First-principles data

WGeSi (space group Cmmm, #65), (100)-oriented surface, t_film = 9.3 Å by DFT (PBE) → mean distance to the nearest neighbour 2.563 Å, distance between the film's outermost nuclei 7.469 Å, shortest distance between two atoms 2.488 Å
Fe4Ni (space group I4/m, #87), (110)-oriented surface, t_film = 4.4 Å by DFT (PBEsol) → mean distance to the nearest neighbour 2.368 Å, distance between the film's outermost nuclei 3.406 Å, shortest distance between two atoms 2.362 Å
NiSi2 (space group Fm-3m, #225), (111)-oriented surface, t_film = 6.2 Å by DFT (PBEsol) → mean distance to the nearest neighbour 2.305 Å, distance between the film's outermost nuclei 4.390 Å, shortest distance between two atoms 2.303 Å
CuZnS2 (space group P3m1, #156), (11-20)-oriented surface, t_film = 7.3 Å by DFT (PBEsol) → mean distance to the nearest neighbour 2.215 Å, distance between the film's outermost nuclei 6.035 Å, shortest distance between two atoms 2.162 Å
NaAlGe (space group P4/nmm), (100) surface, 10.5 Å film by DFT (PBE) → mean distance to the nearest neighbour 2.773 Å, distance between the film's outermost nuclei 8.650 Å, shortest distance between two atoms 2.521 Å
Li2NbBiO6 (space group R-3, #148), (11-20)-oriented surface, t_film = 10.4 Å by DFT (PBEsol) → mean distance to the nearest neighbour 1.949 Å, distance between the film's outermost nuclei 9.727 Å, shortest distance between two atoms 1.770 Å
ScNi2Si2 (space group I4/mmm, #139), (100)-oriented surface, t_film = 5.7 Å by DFT (PBE) → mean distance to the nearest neighbour 2.355 Å, distance between the film's outermost nuclei 4.159 Å, shortest distance between two atoms 2.209 Å
CuPt-ordered In0.5Al0.5P (space group R3m, #160), (11-20)-oriented surface, t_film = 16.2 Å by DFT (PBE) → mean distance to the nearest neighbour 2.415 Å, distance between the film's outermost nuclei 14.96 Å, shortest distance between two atoms 2.347 Å
AgCu2AuSn2 (space group I4mm), (100) surface, 6.2 Å film by DFT (PBEsol) → mean distance to the nearest neighbour 2.633 Å, distance between the film's outermost nuclei 4.149 Å, shortest distance between two atoms 2.575 Å
Ga3P2As (space group Imm2), (010) surface, 11.8 Å film by DFT (PBE) → mean distance to the nearest neighbour 2.386 Å, distance between the film's outermost nuclei 10.30 Å, shortest distance between two atoms 2.356 Å
CsCl-type FeRh, (110)-oriented surface, t_film = 8.4 Å by DFT (PBEsol) → mean distance to the nearest neighbour 2.527 Å, distance between the film's outermost nuclei 6.383 Å, shortest distance between two atoms 2.485 Å
MgCd2S3 (space group Pmn21, #31), (100)-oriented surface, t_film = 4.1 Å by r2SCAN meta-GGA → mean distance to the nearest neighbour 2.414 Å, distance between the film's outermost nuclei 2.505 Å, shortest distance between two atoms 2.360 Å
B20 NiSi (space group P213, #198), (001)-oriented surface, t_film = 6.7 Å by r2SCAN meta-GGA → mean distance to the nearest neighbour 2.299 Å, distance between the film's outermost nuclei 5.295 Å, shortest distance between two atoms 2.268 Å
TaMo (space group Cmmm, #65), (100)-oriented surface, t_film = 11.2 Å by DFT (PBEsol) → mean distance to the nearest neighbour 2.680 Å, distance between the film's outermost nuclei 9.480 Å, shortest distance between two atoms 2.610 Å
HfPt3S3Te4Se, 2D slab by DFT (PBEsol) → mean distance to the nearest neighbour 2.504 Å, height between the outermost atoms 3.229 Å, lattice constant a 3.720 Å, lattice constant b 12.79 Å, mean distance from Se to its 3 nearest neighbours 2.520 Å, mean distance from Te to its 3 nearest neighbours 2.724 Å
D0a TaNi3, (100)-oriented surface, t_film = 4.2 Å by DFT (PBEsol) → mean distance to the nearest neighbour 2.425 Å, distance between the film's outermost nuclei 2.143 Å, shortest distance between two atoms 2.420 Å
BeZnSe2 (space group I-42d, #122), (110)-oriented surface, t_film = 9.7 Å by DFT (PBE) → mean distance to the nearest neighbour 2.269 Å, distance between the film's outermost nuclei 8.293 Å, shortest distance between two atoms 2.161 Å
NbN, (10-10)-oriented film, ~8 Å thick, outermost Nb replaced by Hf by DFT (PBE) → mean distance to the nearest neighbour 2.168 Å, height between the outermost atoms 6.598 Å, distance from a replaced site to the nearest atom of the rest of the film 2.155 Å
B2 TiRu (space group Pm-3m), (110) surface, 4.4 Å film by DFT (PBE) → mean distance to the nearest neighbour 2.530 Å, distance between the film's outermost nuclei 2.101 Å, shortest distance between two atoms 2.530 Å
TiMoC (space group P3m1, #156), (11-20)-oriented surface, t_film = 6.0 Å by DFT (PBE) → mean distance to the nearest neighbour 2.050 Å, distance between the film's outermost nuclei 4.540 Å, shortest distance between two atoms 1.978 Å
ordered Hf0.5Ti0.5O2 (space group C2/m, #12), (100)-oriented surface, t_film = 15.1 Å by DFT (PBEsol) → mean distance to the nearest neighbour 1.941 Å, distance between the film's outermost nuclei 13.50 Å, shortest distance between two atoms 1.877 Å
Co2Ni2Cu (space group Immm, #71), (001)-oriented surface, t_film = 6.2 Å by DFT (PBEsol) → mean distance to the nearest neighbour 2.374 Å, distance between the film's outermost nuclei 4.789 Å, shortest distance between two atoms 2.369 Å
TaCu (space group R-3m, #166), (10-10)-oriented surface, t_film = 5.7 Å by DFT (PBE) → mean distance to the nearest neighbour 2.677 Å, distance between the film's outermost nuclei 4.534 Å, shortest distance between two atoms 2.584 Å
Co2NiSi6 (space group Immm), (100) surface, 3.8 Å film by DFT (PBE) → mean distance to the nearest neighbour 2.298 Å, distance between the film's outermost nuclei 2.144 Å, shortest distance between two atoms 2.286 Å